Calculated properties

At the HSE level, a near-interface carbon interstitial in SiO2/4H-SiC(1-100) (1.2 Å into amorphous SiO2 from interface 2, bonded to 1 C + 3 Si at charge +2 and to 4 Si at charge -2) (remark: one site in one model; includes a wider rearrangement of the stack; the defect moves or rebonds away from this site; not converged with the cell's size; this method missed its lab check) shows a disproportionation energy U_eff for 2 D^q → D^(q+1) + D^(q−1), q = 0 of 0.50 eV and a disproportionation energy U_eff for 2 D^q → D^(q+1) + D^(q−1), q = -1 of 1.40 eV.
At the r²SCAN level, interstitial O near the interface of amorphous Al2O3 on amorphous InGa3Zn2O8 (0.8 Å into the amorphous InGa3Zn2O8 from interface 1, bonded to 1 O + 1 Zn at charge +1, bonded to 1 Al + 1 Ga + 1 Zn at charge -2) (remark: one site in one model; includes a wider rearrangement of the stack; the defect moves or rebonds away from this site; its depth differs with its charge; the same calculation in HSE06 missed its lab check) shows a disproportionation energy U_eff for 2 D^q → D^(q+1) + D^(q−1), q = 0 of 0.90 eV.